formula  space group  system  theory  remark  result
gas-phase reaction Ge(NEt2)2 → GeH(NEt2) + EtN=CHMe  -  -  transition-state theory on ωB97M-V//PBE0-D3(BJ)  not checked against measurements  log10 of the high-pressure rate constant in s⁻¹ (200 °C) -1.8; log10 of the high-pressure rate constant in s⁻¹ (300 °C) 0.9; log10 of the high-pressure rate constant in s⁻¹ (400 °C) 2.8
amorphous InGaZnO_x (In/Ga/Zn molar ratio 1/3/2)  -  O atom (bonded to 1 In, 1 Ga and 1 Zn; to 1 In, 1 Ga and 2 Zn without the defect; 2.56 Å from the defect) at an O vacancy (charge 0; the missing O was bonded to 2 In, 1 Ga and 1 Zn; nearest metals In at 1.8 Å, In at 1.9 Å, Ga at 2.2 Å, Zn at 2.5 Å and Ga at 3.6 Å)  HSE06 on r2SCAN geometries  such values missed their lab check; a learned potential made the glass  quadrupole coupling C_Q of ¹⁷O 3.53 MHz
free-standing (112) slab of tetragonal (P42/nmc) HfO2 with 8 cation layers  -  indexing cell 3.6 Å × 3.6 Å × 5.2 Å, HCl uptake of 3 per 36 Å² per side  r2SCAN on r2SCAN+rVV10 geometries  not checked against measurements  energy of the crystal that it was cut from relative to the bulk monoclinic (P21/c) phase 147.5 meV per cation
wurtzite-phase AlN in which 4.17% vacancies on the cation sublattice are compensated by 4.17% vacancies on the nitrogen sublattice  -  fully relaxed Al46N46 supercell  PBEsol  the same calculation in HSE06 missed its lab check  theoretical band gap (counting any defect levels) 1.6 eV
reaction Ni(CO)2(PF3)(g) + e⁻ → Ni(CO)2(g) + PF3⁺(g) + 2e⁻  -  -  B2GP-PLYP-D3(BJ)//ωB97X-D3(BJ)  not checked against measurements  thermochemical threshold energy at 0 K 12.80 eV
the reaction CNH* → CN* + H* on Co(0001)  -  -  rev-vdW-DF2  not checked against measurements  reaction energy (each species adsorbed separately) -0.43 eV
(0001) face of beta-Si3N4 carrying 6.0 NH2 sites and 6.0 NH sites per nm²  -  gain peak (mostly the bend of NH bonded to Hf and Si) in the infrared difference spectrum (after less before, reacting groups only, field normal to the surface, 20 cm-1 line width) of the step N-H* + Hf(MeCp)2Me(OMe) → N-Hf(MeCp)2(OMe)* + CH4, simulation cell of 1.5 nm²  r2SCAN+rVV10  not checked against measurements; the product may have lower forms  infrared intensity gained (per cell, as that of one line of the same height) 85 km/mol
beta-Ga2O3  -  Re on the Ga site (ReGa), at the 4i position with 6 O nearest neighbours, average bond length 2.00 Å, under the growth conditions giving the lowest formation energy, Δμ(Re) = 0 eV, Δμ(Ga) = -1.52 eV vs. the elemental references  r2SCAN with HSE06 band edges  not checked against measurements  formation energy with Fermi level at valence band top (charge +2) -3.84 eV; formation energy with Fermi level at valence band top (charge +1) -2.03 eV; formation energy with Fermi level in mid gap 0.07 eV
4H-SiC  P63mc  Ca on Si's site, on the 2a site with 4 C neighbours at a mean 1.88 Å  DD-RSH-CAM  this charge state isn't settled  distance from the Ca atom to its nearest neighbour, C (charge +2) 2.26 Å; displacement of the Ca atom from the lattice site (charge +2) 0.11 Å
amorphous InGaZnO4 of low density (4.75 g/cm³)  -  O atom (bonded to 1 Ga and 2 Zn; 3.92 Å from the defect) at interstitial H (charge +1; as a hydroxyl; nearest metals Ga at 2.4 Å, Zn at 2.5 Å, Zn at 2.7 Å, Zn at 2.7 Å and Zn at 3.2 Å)  LAK on r2SCAN geometries  such values missed their lab check; a learned potential made the glass  quadrupole coupling C_Q of ¹⁷O 5.00 MHz
amorphous carbon-doped silicon oxide (SiCOH) with a methyl/Si molar ratio of unity (represented by Si22C22O33H66)  -  one Xe atom, bottleneck of one cell, d(center–nearest atom) = 1.92 Å in the unperturbed host, guest–host d_min = 2.77 Å for Xe···H  r2SCAN+rVV10  not checked against measurements; the glass is a bond-switching model  barrier to permeation (highest point of the easiest path through the glass, relative to the free gas) 0.96 eV; barrier to diffusion (highest point of the easiest path through the glass, relative to the lowest site) 1.10 eV; zero-point correction to the barrier to permeation 0.01 eV
gas-phase reaction [ZnMe(NEtMe)]2 → 2 ZnMe(NEtMe)  -  -  ωB97M-V//PBE0-D3(BJ)  not checked against measurements  dissociation enthalpy at 298 K 129.4 kJ/mol; Gibbs energy of reaction at 298 K and 1 bar 71 kJ/mol; Gibbs energy of reaction at 500 K and 1 bar 29 kJ/mol; Gibbs energy of reaction at 700 K and 1 bar -12 kJ/mol